## As1 Sb3 Zr5 (P6₃/mcm, hexagonal)
r2SCAN results
Re(ε) at 633 nm: -5.6
imaginary relative permittivity (2nk) at 633 nm: 17

## As2 In1 Sr2 (Cmc2₁, orthorhombic)
r2SCAN+rVV10 results
In 5s orbital occupancy per atom: 1.3
E_F-referenced center of mass of the occupied In 5s partial DOS: -5.99 eV
In 5p orbital occupancy per atom: 2.0
As 4s orbital occupancy per atom: 1.7
E_F-referenced center of mass of the occupied As 4s partial DOS: -10.89 eV
As 4p orbital occupancy per atom: 4.4

## As4 Hf2 Ni2 Pd2 Zr1 (Pm, monoclinic)
HSE06 results
calculated band gap E_g: 0.00 eV

## Ge2 La1 Pd1 Rh1 (P4/nmm, tetragonal)
r2SCAN results
remark: metallic, and in good metals electrons carry most of the heat
B/G: 2.42
longitudinal wave speed c_L: 4.81 km s⁻¹
shear-wave speed c_s: 2.48 km s⁻¹
average elastic wave velocity v_m: 2.78 km s⁻¹
Debye temperature T_D: 310 K
glass limit of κ_lat: 0.76 W/mK

## Ce2 I6 Li1 (P-1, triclinic)
r2SCAN+rVV10 results
distance to the convex hull: 48 meV atom⁻¹
cohesive energy per atom: 3.64 eV per atom
density: 4.80 g cm⁻³
formation enthalpy with spin-orbit coupling: -1.504 eV per atom

## Tl3Zn2NiF9 (P-3m1)
r2SCAN+U results
m* of holes parallel to the (001) plane: 1.9 m_e
hole effective mass along c: 2.0 m_e

## La12Ni2Ir5 (C2/m)
r2SCAN results
formation energy from the elements: -0.56 eV per atom

## Ba1 Fe2 Ho1 O5 (Pmma, orthorhombic)
r2SCAN+U results
electron effective mass along c: 0.69 m_e
electron effective mass along the a axis: 1.4 m_e
electron effective mass along the b axis: 2.9 m_e

## Sc6PTe3S2 (C2/m)
r2SCAN results
free-carrier plasma frequency: 2.75 eV
r.m.s. Fermi speed: 3.91 ×10⁵ m/s
product of resistivity and mean free path: 26.8 ×10⁻¹⁶ Ω m²
lowest free-carrier plasma energy: 1.50 eV
largest principal value of ω_p: 3.26 eV
product of resistivity and electron mean free path along the most favourable axis: 19.6 ×10⁻¹⁶ Ω m²

## In1 Mg1 Pd2 (Cmcm, orthorhombic)
r2SCAN results
free-carrier plasma frequency: 6.92 eV
r.m.s. Fermi speed: 9.45 ×10⁵ m/s
product of resistivity and mean free path: 10.1 ×10⁻¹⁶ Ω m²
lowest free-carrier plasma energy: 6.79 eV
largest principal value of ω_p: 7.16 eV
product of resistivity and electron mean free path along the most favourable axis: 9.30 ×10⁻¹⁶ Ω m²

## Au2 Ge2 La3 (C2/m, monoclinic)
r2SCAN results
average interband contribution to Im(ε) in the 800–2500 nm range: 25

## P1 S4 Sc4 (I4/m, tetragonal)
r2SCAN results
L* (CIELAB colour): 61
redness (a*): -2
color parameter b*: -4
colour coordinate C* (CIELAB): 4

## O5 Te1 W1 (Cc, monoclinic)
r2SCAN results
cell volume per atom: 14.1 Å^3/atom

## Au3 Mg2 Pt3 (Pmmm, orthorhombic)
r2SCAN results
Im ε_inter at ħω = 3 eV: 11
Im ε_inter at ħω = 5 eV: 6.2

## Co1 Cu1 Y2 (P2₁/m, monoclinic)
r2SCAN results
magnetization M: 0.00 μB per atom

## C1 Mn2 (Pnnm, orthorhombic)
r2SCAN results
Re(ε) at 633 nm: 4.5
imaginary relative permittivity (2nk) at 633 nm: 18